Computed values

Mg2HfZrRh4 (P4/mmm), Ta substituting for Hf, 1 in 4 by HSE => density of states within about 0.4 eV of the Fermi level 0.239 states/eV per atom
V$_3$B$_2$ (vanadium boride) (P4/mbm), Ir atom occupying a vanadium lattice site (Ir$_\text{V}$) (12-fold site), sublattice concentration 1/18 by r2SCAN+SOC => density of states within about 0.4 eV of the Fermi level 0.402 states/eV per atom
La$_2$Co$_3$CuAs$_4$ (lanthanum cobalt copper arsenide) (P$\bar{4}$m2), Al atom occupying an As lattice site (AlAs) (site 2 of 3), with 25% aluminum by LDA => density of states within about 0.4 eV of the Fermi level 0.793 states/eV per atom, spin polarisation near the Fermi level -16.95 %, net spin moment of the cell 0.866 μB, largest spin moment on one atom 0.767 μB
IrPd3 (I4/mmm) by r2SCAN+SOC => density of states within about 0.4 eV of the Fermi level 1.291 states/eV per atom
CaLaPdCu intermetallic (Pm) by HISS => density of states within about 0.4 eV of the Fermi level 0.542 states/eV per atom
Zr$_3$AlC$_2$ MAX phase, O atom occupying a C lattice site (OC), with 25% oxygen by r²SCAN => density of states within about 0.4 eV of the Fermi level 0.344 states/eV per atom
CrIr$_2$Rh intermetallic (P4/mmm) by BEEF-vdW => density of states within about 0.4 eV of the Fermi level 0.856 states/eV per atom, spin polarisation near the Fermi level 36.81 %, largest spin moment on one atom 1.813 μB
NiTeO (P4/nmm), Al atom occupying a Ni lattice site (AlNi), sublattice concentration 1/8 by GGA-PBEsol => density of states within about 0.4 eV of the Fermi level 0.573 states/eV per atom, spin polarisation near the Fermi level -7.37 %, largest spin moment on one atom 0.981 μB
YB (yttrium boride) (R$\bar{3}$m), Cl atom occupying a B lattice site (ClB), sublattice concentration 1/14 by r2SCAN+SOC => density of states within about 0.4 eV of the Fermi level 0.597 states/eV per atom
BaSb$_3$ (barium antimonide) (C2/m) by N12 => density of states within about 0.4 eV of the Fermi level 0.238 states/eV per atom
Ti$_2$AlC MAX phase by vdW-DF3-opt2 => density of states within about 0.4 eV of the Fermi level 0.405 states/eV per atom
TiMo$_3$S$_5$Se$_3$ (Cm) by vdW-DF3-opt1 => density of states within about 0.4 eV of the Fermi level 0.332 states/eV per atom
LaYPdCu intermetallic (F$\bar{4}$3m), Ag atom occupying a Cu lattice site (AgCu), sublattice concentration 1/8 by GGA-PBEsol => density of states within about 0.4 eV of the Fermi level 0.788 states/eV per atom
Cr$_2$C (chromium carbide) (R$\bar{3}$m) by MS-B86bl => density of states within about 0.4 eV of the Fermi level 0.858 states/eV per atom
LuFe$_2$Si$_2$ (lutetium iron silicide) (I4/mmm), neutral Si vacancy (VSi), cell size N$_{atoms}$ = 25 by r²SCAN (remark: doubtful) => density of states within about 0.4 eV of the Fermi level 0.575 states/eV per atom, spin polarisation near the Fermi level 9.80 %, net spin moment of the cell 3.296 μB, largest spin moment on one atom 2.290 μB
Ba$_2$Pd$_3$AgIn$_4$ intermetallic (C222), neutral Pd vacancy (VPd) (4-fold site), cell size N$_{atoms}$ = 30 by v2-sregTM => density of states within about 0.4 eV of the Fermi level 0.626 states/eV per atom